Calculated properties

Calculations on B2 TiFe with DFT (r2SCAN) yield a phonon-limited resistivity at 300 K along the most conductive direction (r2SCAN) of 6.61 micro-ohm cm, a resistivity ratio of the least conductive to the most conductive direction at the r2SCAN level of 1, an electrical resistivity due to phonon scattering at 77 K, calculated with Ziman's formula and the r2SCAN functional of 0.54 micro-ohm cm, a temperature coefficient of the phonon-limited resistivity at 300 K of 0.408 % per K, an electron transport lifetime τ_tr at 300 K (Drude model, r2SCAN) of 53.7 fs and a plasma energy ħω_p (r2SCAN) of 3.71 eV.
Calculations on Mg6RhGe2H6 (space group P-3m1, No. 164) with DFT (r2SCAN) yield a phonon-limited resistivity at 300 K along the most conductive direction (r2SCAN) of 42.71 micro-ohm cm, a resistivity ratio of the least conductive to the most conductive direction at the r2SCAN level of 2.68, an electrical resistivity due to phonon scattering at 77 K, calculated with Ziman's formula and the r2SCAN functional of 3.44 micro-ohm cm, a temperature coefficient of the phonon-limited resistivity at 300 K of 0.545 % per K, an electron transport lifetime τ_tr at 300 K (Drude model, r2SCAN) of 13.1 fs and a plasma energy ħω_p (r2SCAN) of 2.63 eV.
Calculations on LuCu2Si2 (space group I4/mmm, No. 139) with DFT (r2SCAN) yield a phonon-limited resistivity at 300 K along the most conductive direction (r2SCAN) of 9.48 micro-ohm cm.
Calculations on antiperovskite Lu3InN (space group Pm-3m) with DFT (r2SCAN) yield a phonon-limited resistivity at 300 K along the most conductive direction (r2SCAN) of 22.89 micro-ohm cm, a resistivity ratio of the least conductive to the most conductive direction at the r2SCAN level of 1, an electrical resistivity due to phonon scattering at 77 K, calculated with Ziman's formula and the r2SCAN functional of 3.73 micro-ohm cm, a temperature coefficient of resistivity (TCR) due to electron-phonon scattering at 300 K, calculated with r2SCAN of 0.38 % per K, an electron mean free time in the Drude model at 300 K of 18.7 fs and a plasma energy ħω_p (r2SCAN) of 3.38 eV.
With DFT (r2SCAN), we obtain for ZrAs2 (space group P4/nmm) a phonon-limited resistivity at 300 K along the most conductive direction (r2SCAN) of 17.81 micro-ohm cm, a resistivity ratio of the least conductive to the most conductive direction at the r2SCAN level of 5.61, an electrical resistivity due to phonon scattering at 77 K, calculated with Ziman's formula and the r2SCAN functional of 3.74 micro-ohm cm, a temperature coefficient of resistivity (TCR) due to electron-phonon scattering at 300 K, calculated with r2SCAN of 0.362 % per K, an electron transport lifetime τ_tr at 300 K (Drude model, r2SCAN) of 7.2 fs and a plasma energy ħω_p (r2SCAN) of 5.27 eV.
With DFT (r2SCAN), we obtain for YCuP2 (space group P21/m, No. 11) a phonon-limited resistivity at 300 K along the most conductive direction (r2SCAN) of 17.70 micro-ohm cm, a resistivity ratio of the least conductive to the most conductive direction at the r2SCAN level of 10.49, an electrical resistivity due to phonon scattering at 77 K, calculated with Ziman's formula and the r2SCAN functional of 3.62 micro-ohm cm, a temperature coefficient of the phonon-limited resistivity at 300 K of 0.384 % per K, an electron transport lifetime τ_tr at 300 K (Drude model, r2SCAN) of 20.6 fs and a plasma energy ħω_p (r2SCAN) of 2.76 eV.
With DFT (r2SCAN), we obtain for TiP-type HfAs (space group P63/mmc, No. 194) a phonon-limited resistivity at 300 K along the most conductive direction (r2SCAN) of 31.49 micro-ohm cm.
Calculations on SrCu (space group P63/mmc, No. 194) with DFT (r2SCAN) yield a phonon-limited resistivity at 300 K along the most conductive direction (r2SCAN) of 11.55 micro-ohm cm.
Calculations on LuOs2Si2 (space group I4/mmm, No. 139) with DFT (r2SCAN) yield a phonon-limited resistivity at 300 K along the most conductive direction (r2SCAN) of 17.72 micro-ohm cm, a resistivity ratio of the least conductive to the most conductive direction at the r2SCAN level of 1.23, an electrical resistivity due to phonon scattering at 77 K, calculated with Ziman's formula and the r2SCAN functional of 3.47 micro-ohm cm, a temperature coefficient of resistivity (TCR) due to electron-phonon scattering at 300 K, calculated with r2SCAN of 0.368 % per K, an electron transport lifetime τ_tr at 300 K (Drude model, r2SCAN) of 10.7 fs and a plasma energy ħω_p (r2SCAN) of 4.77 eV.
With DFT (r2SCAN), we obtain for Zr2AsN (space group P63/mmc, No. 194) a phonon-limited resistivity at 300 K along the most conductive direction (r2SCAN) of 20.17 micro-ohm cm, a resistivity ratio of the least conductive to the most conductive direction at the r2SCAN level of 1.4, an electrical resistivity due to phonon scattering at 77 K, calculated with Ziman's formula and the r2SCAN functional of 2.11 micro-ohm cm, a temperature coefficient of resistivity (TCR) due to electron-phonon scattering at 300 K, calculated with r2SCAN of 0.416 % per K, an electron mean free time in the Drude model at 300 K of 23.2 fs and a plasma energy ħω_p (r2SCAN) of 3.08 eV.
Calculations on Li2ZnSi (space group P63/mmc, No. 194) with DFT (r2SCAN) yield a phonon-limited resistivity at 300 K along the most conductive direction (r2SCAN) of 15.98 micro-ohm cm, a resistivity ratio of the least conductive to the most conductive direction at the r2SCAN level of 4.64, an electrical resistivity due to phonon scattering at 77 K, calculated with Ziman's formula and the r2SCAN functional of 2.20 micro-ohm cm, a temperature coefficient of the phonon-limited resistivity at 300 K of 0.406 % per K, an electron transport lifetime τ_tr at 300 K (Drude model, r2SCAN) of 25.9 fs and a plasma energy ħω_p (r2SCAN) of 2.95 eV.
Calculations on 211 MAX phase Ti2AlC with DFT (r2SCAN) yield a phonon-limited resistivity at 300 K along the most conductive direction (r2SCAN) of 8.45 micro-ohm cm, a resistivity ratio of the least conductive to the most conductive direction at the r2SCAN level of 3.92, a Ziman resistivity ρ_e-ph at T = 77 K of 0.66 micro-ohm cm, a temperature coefficient of resistivity (TCR) due to electron-phonon scattering at 300 K, calculated with r2SCAN of 0.449 % per K, an electron transport lifetime τ_tr at 300 K (Drude model, r2SCAN) of 27.8 fs and a plasma energy ħω_p (r2SCAN) of 3.95 eV.
Calculations on ScSnH (space group P-6m2, No. 187) with DFT (r2SCAN) yield a phonon-limited resistivity at 300 K along the most conductive direction (r2SCAN) of 17.88 micro-ohm cm.
With DFT (r2SCAN), we obtain for MoNiP2 (space group P63/mmc, No. 194) a phonon-limited resistivity at 300 K along the most conductive direction (r2SCAN) of 21.55 micro-ohm cm.
With DFT (r2SCAN), we obtain for NbSiSb (space group P4/nmm, No. 129) a phonon-limited resistivity at 300 K along the most conductive direction (r2SCAN) of 17.21 micro-ohm cm, a resistivity ratio of the least conductive to the most conductive direction at the r2SCAN level of 1.34, an electrical resistivity due to phonon scattering at 77 K, calculated with Ziman's formula and the r2SCAN functional of 2.13 micro-ohm cm, a temperature coefficient of resistivity (TCR) due to electron-phonon scattering at 300 K, calculated with r2SCAN of 0.39 % per K, an electron transport lifetime τ_tr at 300 K (Drude model, r2SCAN) of 45.7 fs and a plasma energy ħω_p (r2SCAN) of 2.39 eV.
Calculations on LiPt (space group P-6m2) with DFT (r2SCAN) yield a phonon-limited resistivity at 300 K along the most conductive direction (r2SCAN) of 3.25 micro-ohm cm, a resistivity ratio of the least conductive to the most conductive direction at the r2SCAN level of 3.6, a Ziman resistivity ρ_e-ph at T = 77 K of 0.72 micro-ohm cm, a temperature coefficient of resistivity (TCR) due to electron-phonon scattering at 300 K, calculated with r2SCAN of 0.36 % per K, an electron transport lifetime τ_tr at 300 K (Drude model, r2SCAN) of 23.0 fs and a plasma energy ħω_p (r2SCAN) of 7.05 eV.